Calculations on the gas-phase reaction Ga(Me-amd)3 → Ga(Me-amd)2 + Me-amd (Me-amd: N,N'-dimethylacetamidinato) with PBE0-D3(BJ) yield a shortest Ga-N distance to the leaving ligand in the reactant of 2.058 Å, a longest Ga-N distance to the leaving ligand in the reactant of 2.061 Å, a total Wiberg-Mayer bond order to the leaving ligand of 0.91, a Bader charge on the leaving ligand in the reactant of -0.62 e and an electronic dissociation energy to unrelaxed fragments of 393 kJ/mol.